Calculated properties

Compound  Space group  System  Method  Result
Zr3Ti2Sb3  P63/mcm  W substituting for Ti, 1 of 8 replaced  HISS  average DOS within approximately ±0.4 eV of the Fermi level 0.606 states/eV per atom
Hf4Al3  P6/mmm  Y substituting for Hf (14-fold site), biaxial ε∥ = +3% on (0001), 25% Y  DFT-PBEsol  average DOS within approximately ±0.4 eV of the Fermi level 0.664 states/eV per atom
Hf2Cu3Ga  Fmmm  neutral Hf-on-Cu antisite (site 2 of 2), 36-site supercell  N12  average DOS within approximately ±0.4 eV of the Fermi level 0.696 states/eV per atom
Ba2Ag  P-3m1  -  HSE03  average DOS within approximately ±0.4 eV of the Fermi level 0.980 states/eV per atom
Pd12NiSn3  P4/mmm  neutral Pd vacancy (site 1 of 5), 32-site supercell  r2SCAN+rVV10  average DOS within approximately ±0.4 eV of the Fermi level 0.605 states/eV per atom; electron spin polarization in an energy window around EF -19.04 %; net μ_spin per cell 3.583 μ_B; maximum spin magnetic moment on a single atom 1.087 μ_B
V2CS2  P-3m1  -  HISS  average DOS within approximately ±0.4 eV of the Fermi level 0.261 states/eV per atom
V2W7  P-3m1  Mo substituting for W (next to 1 V and 7 W), 1 of 28 replaced  DFT-HSE06  average DOS within approximately ±0.4 eV of the Fermi level 0.346 states/eV per atom
In2GaS4  P21/m  -  DFT (LDA)  average DOS within approximately ±0.4 eV of the Fermi level 0.207 states/eV per atom
HfZr3TiN5  I4mm  -  DFT-HSE06  average DOS within approximately ±0.4 eV of the Fermi level 0.301 states/eV per atom
HfZrV4  F-43m  neutral Hf vacancy, 24-site supercell  MN15-L  average DOS within approximately ±0.4 eV of the Fermi level 1.344 states/eV per atom
CrB-type yttrium monosilicide  -  Pt substituting for Y, 25% Pt substitution  r2SCAN+SOC  average DOS within approximately ±0.4 eV of the Fermi level 0.507 states/eV per atom
Ta4AlC3 MAX phase  -  -  r2SCAN+SOC  average DOS within approximately ±0.4 eV of the Fermi level 0.304 states/eV per atom